transition structure for formation of NbH(CH₃O)₄ and CH₃OSiH₂SiH₃ via gas-phase ligand exchange of Nb(CH₃O)₅ with Si₂H₆, S = 0 pathway by ωB97X-D3(BJ) => d(Nb–O) of the breaking bond 2.13 Å, MBO(Nb–O) for the breaking bond 0.40, d(Si–H) of the breaking bond 1.63 Å, MBO(Si–H) for the breaking bond 0.54, distance between the Nb and H atoms of the bond being made 1.97 Å, Nb–H Mayer bond order (forming bond) 0.41